Computed values

transition-state theory on r2SCAN+rVV10 gives HfCl4 adsorbed on a full inhibitor layer of benzenethiol (bound by PhSH + NH2* → C6H5S* + NH3; 3.4 per nm²) on amorphous Si3N4 with 4.3×10¹⁴ cm⁻² NH2 and 4.3×10¹⁴ cm⁻² NH (1.16 nm² supercell, gas pressure 10 Pa) (remark: not checked against measurements; one patch of a glass that a learned potential made; the slab has a lower form; with estimated vibrations) a log₁₀ of the equilibrium fractional surface coverage of the undissociated molecule at 250 °C, reactions excluded of -9.0.
PBEsol ΔSCF on r2SCAN+rVV10 geometries predicts that a Ta atom (in C10H28N5Ta; bonded to 5 N, and to O of the surface) of reacted Ta(NMe2)5 (split into C10H28N5Ta (on Ir and O) and 2 × H (on Ir)) on Ir(111), with a quarter layer of O in fcc hollows (2×2) (coverage 0.98 per nm²) (remark: not checked against measurements; other products may be lower; less sure for a transition metal in a compound) has a core-level Ta 4f7/2 binding-energy shift (relative to Ta bonded to 5 N in gaseous Ta(NMe2)5, after adding the adsorbate-free surface's work function) of 0.73 eV.
PBE0-D3(BJ)//ωB97X-D3(BJ) gives the gas-phase dissociative electron attachment e⁻ + RuCpMe(CO) → RuCp(CO) + CH3⁻ (remark: not checked against measurements) a thermochemical threshold Eth(0 K) of 2.52 eV.
r2SCAN with semicore states predicts that an O atom (bonded to 3 In and 1 Zn at 1.92 to 2.38 Å) in a-InZnO (In:Zn = 1:3) (quenched sample no. 2, free of defects) (remark: such values missed their lab check; a learned potential made the glass) has an electric quadrupole coupling constant C_Q of the O-17 nucleus of -1.54 MHz.
r2SCAN ΔSCF predicts that a pair made of a C dopant on a Si site and an As dopant on a Si site in α-quartz SiO2 (charge +1, atom: As with 4 O at 1.62 to 1.72 Å, part of the defect) (remark: such values missed their lab check) has an As 3d core-level shift with respect to As_Si in the +1 charge state of -1.54 eV, an As 3d initial-state CLS vs. As_Si (q = +1) of -1.62 eV and a final-state screening term in ΔEB(As 3d) relative to As_Si(q = +1) of 0.08 eV.
r2SCAN+rVV10 predicts that a substrate-free Hf0.5Zr0.5O2 film 5 cation layers thick, cut parallel to the (101) plane of the tetragonal P42/nmc crystal (indices based on a 3.6 × 3.6 × 5.2 Å unit cell, layered Hf/Zr ordering, 4 adsorbed H2O per face, 45 Å² surface cell) (remark: not checked against measurements; it may have no barrier to the lower form; sensitive to the arrangement of H; only metastable) has an effective CN in cation plane 1, counted from the surface of higher vacuum energy of 6.1, an effective CN in cation plane 2, counted from the surface of higher vacuum energy of 6.6, an effective CN in cation plane 3, counted from the surface of higher vacuum energy of 6.6, an effective CN in cation plane 4, counted from the surface of higher vacuum energy of 6.6 and an effective CN in cation plane 5, counted from the surface of higher vacuum energy of 6.1.
r2SCAN+rVV10//rev-vdW-DF2 predicts that Ru(CH3NC(CH3)NCH2)* on Al-terminated RuAl(100) (remark: the same calculation in rev-vdW-DF2 missed its lab check) has a ΔEf [Ru(s), CH4(g), NH3(g), H2(g) reference] of 4.98 eV.
B2GP-PLYP-D3(BJ)//ωB97X-D3(BJ) predicts that the gas-phase dissociation RhH(chd) → RhH + chd (chd: 1,3-cyclohexadiene) (remark: not checked against measurements) has a ΔE_diss(0 K) of 2.48 eV.
ωB97M-V/SMD//B3LYP-D4 with no outer waters predicts that the aqueous conversion of [Pb(C2H3O2)(H2O)3]⁺ (roughly square pyramidal, singlet, ligand bound by 2 carboxyl O) to [Pb(C2H3O2)(H2O)4]⁺ (square pyramidal, singlet, ligand bound by 1 carboxyl O) (balanced by liquid water; ligand, in any protonation state: acetate) (remark: not checked against measurements) has a standard ΔG at 25 °C of 15.4 kJ mol⁻¹.
RPBE//rev-vdW-DF2 gives an adlayer of CHC on Al-terminated θ-CuAl2(001) (1.46 nm² cell) (remark: not checked against measurements) a mean energy of formation per adsorbate from CH4(g) and H2(g) at 0.7 per nm² of 3.84 eV.
r2SCAN with a full core hole predicts that an O atom (neighbours Zn at 1.89 Å (which has 4 O), In at 2.06 Å (6 O), In at 2.11 Å (5 O)) in a-In–Ga–Zn–O with cation ratio In:Ga:Zn = 3:1:2 (no defects, quench #1, broadening = 1 eV, energy calibrated to expt. ZnO peak) (remark: not checked against measurements; a learned potential made the glass) has a σ_peak (O K-edge absorption, 1st of 2 peaks) of 0.71 Mb and a σ_peak (O K-edge, 2nd of 2 peaks) of 0.94 Mb.
r2SCAN-D4//ωB97X-D3(BJ) predicts that dissociative electron capture by gaseous MoO2F to give MoO2⁻ and atomic fluorine (remark: not checked against measurements) has a thermochemical threshold Eth(0 K) of 3.97 eV.
transition-state theory on rev-vdW-DF2//r2SCAN+rVV10 gives (cyclopentadienyl)tris(dimethylamido)hafnium adsorbed on a full inhibitor layer of pivalic acid (bound by tBuCOOH → C5H9O2* + ½ H2; 3.8 per nm²) on bare Ru(0001) (1.57 nm² cell, gas at 10 Pa) (remark: not checked against measurements; with estimated vibrations) a log₁₀ of the equilibrium fractional surface coverage of the undissociated molecule at 250 °C, reactions excluded of -10.8.
ωB97X-D3(BJ) gives the gas-phase ligand exchange IrCl3 + AlH3 → IrHCl2 + AlH2Cl an entropy change of the reaction at 298 K and 1 bar of 12.8 J/(mol K) and a ZPE contribution to the enthalpy of reaction of 4.4 kJ mol⁻¹.
transition-state theory on HSE06-D3(BJ)//r2SCAN+rVV10 predicts that the reaction [C2H3O2]* + Hf(NMe2)4 → NMe2* + [C2H3O2]Hf(NMe2)3* (Hf(NMe2)4 = tetrakis(dimethylamido)hafnium) at a full inhibitor layer of acetic acid (bound by AcOH + OH* → C2H3O2* + H2O; 5.7 per nm²) on wurtzite CoO(0001) with 5.7 bridging OH per nm² (a model of cobalt's native oxide) (1.40 nm² cell, gas at 10 Pa) (remark: not checked against measurements; an unconfirmed saddle; the product can fall back, so it assumes a further step that takes 1 s; with estimated vibrations) has a log₁₀ of the net reaction rate per surface site (s⁻¹) at 150 °C, side reactions ignored of -24.0, a log₁₀ of the net reaction rate per surface site (s⁻¹) at 250 °C, side reactions ignored of -23.0 and a log₁₀ of the net reaction rate per surface site (s⁻¹) at 350 °C, side reactions ignored of -22.2.
DFT-r2SCAN gives an In atom (bonded to 6 O; 3.73 Å from the defect) at interstitial H (charge +1; as a hydroxyl; nearest metals In at 2.4 Å, Ga at 2.6 Å, In at 2.7 Å, In at 2.9 Å and Ga at 3.2 Å) in a-InGaO (In:Ga = 3:1) (remark: not checked against measurements; a learned potential made the glass; without the cell's charged background, about 0.2 eV higher per unit of positive charge; with the core hole its sign may differ) an In 1s XPS binding energy shift (initial-state approximation) referenced to the mean of all In sites in the defect-free film of 0.20 eV and an In 1s binding energy shift without final-state effects, relative to the same atom in the absence of the defect of 0.08 eV.
DFT-HSE06 gives a Cu dopant on a Mg site in MgAl2O4 spinel a shortest Cu–O bond length, q = +1 of 1.87 Å, a Cu displacement from the ideal lattice site, charge state +1 of 0.05 Å, a shortest Cu–O bond length, q = 0 of 1.92 Å, a Cu displacement from the ideal lattice site, charge state 0 of 0.02 Å, a shortest Cu–O bond length, q = -1 of 2.02 Å and a Cu displacement from the ideal lattice site, charge state -1 of 0.01 Å.
DFT-PBEsol predicts that cubic WAl12 [Im-3] (geometry optimized at the r²SCAN level) has a resistivity–mean free path product, constant-λ approximation of 22.4 ×10⁻¹⁶ Ω m².
rev-vdW-DF2//r2SCAN+rVV10 predicts that the reaction [C2H5O]* + HfCl4 → Cl* + [C2H5O]HfCl3 at a full inhibitor layer of ethanol (bound by EtOH → C2H5O* + ½ H2; 5.4 per nm²), less one molecule per cell, on clean cobalt (0001) surface (lateral cell area: 1.47 nm²) (remark: not checked against measurements; the reference layer relaxed to a lower form; the top may be a constrained point on the way into the layer) has a saddle-point energy relative to the isolated reactants of 0.10 eV.
ωB97M-V/SMD//B3LYP-D4 gives the aqueous cleavage of the Si-Si bond of Si(SiH3)(CH3)(OH)-SiH3 (a cluster model of silicon with carbon) by water (3 additional explicit water molecules, pure water, direct pathway without an adduct) (remark: this method missed its lab check; the change with temperature is unreliable) a maximum Gibbs energy rise from the reactants or any minimum to a later transition state at 80 °C of 115.4 kJ mol⁻¹, a decadic logarithm of the Eyring–Polanyi rate per bond in s⁻¹ at 80 °C in neat water of -4.2, a maximum Gibbs energy rise from the reactants or any minimum to a later transition state at 160 °C of 129.3 kJ mol⁻¹ and a decadic logarithm of the Eyring–Polanyi rate per bond in s⁻¹ at 160 °C in neat water of -2.6.
r2SCAN+rVV10 gives the reaction Hf* + 4 F* + 2 HBr(g) → Hf vacancy + HfF2Br2(g) + 2 HF(g) at a top Hf atom (originally bonded to 6 F) on amorphous-state HfF4 (lateral cell area of 1.39 nm²) (remark: this method missed its lab check on which materials etch; one site of one small amorphous model) an overall ΔE per removed atom of 3.36 eV.
PBEsol + Boltzmann transport with electron-phonon scattering gives L12 TaRh3 [Pm-3m] (remark: the same calculation in r2SCAN missed its lab check on Hall coefficients for a constant mean free path) a normal Hall coefficient at 295 K (low field, negative for n-type conduction) of 3.65 ×10⁻¹⁰ m³/C and a lattice-scattering-limited Hall mobility at 295 K of 46 cm2/V·s.
DD-PBE0 on HSE06 geometries predicts that Ge on Zr's site in monoclinic ZrO2 [P21/c] (charge +1, spin 1/2, about C1 symmetry, nucleus: Zr with 7 O at 2.02 to 2.29 Å, 2.14 Å from the atom with the most spin) (remark: the isotropic part is numerically unsure by about 3 MHz; the isotropic part lacks core polarization) has a ⁹¹Zr isotropic hyperfine coupling constant of 11.9 MHz.
LAK on r2SCAN geometries gives an O atom (bonded to 3 Ga; 2.75 Å from the defect) at an O vacancy holding one H (charge +1; as H on metal; the missing O was bonded to 3 Ga; nearest metals Ga at 1.8 Å, Ga at 2.2 Å, Ga at 2.3 Å, Ga at 2.8 Å and Ga at 3.4 Å) in a-InGaO (In:Ga = 1:5) (remark: such values missed their lab check; a learned potential made the glass) an electric quadrupole coupling constant C_Q of the O-17 nucleus of 5.43 MHz.